First-principles data

amorphous InGaZnO4, O atom (bonded to 1 In, 1 Ga and 1 Zn; 3.51 Å from the defect) at an O vacancy (charge 0; the missing O was bonded to 1 In, 1 Ga and 1 Zn; nearest metals In at 1.6 Å, Ga at 1.6 Å, Zn at 2.7 Å, Zn at 3.1 Å and Ga at 3.4 Å) by HSE06 on r2SCAN geometries (remark: such values missed their lab check; a learned potential made the glass) -> ¹⁷O quadrupole coupling constant (C_Q) 5.72 MHz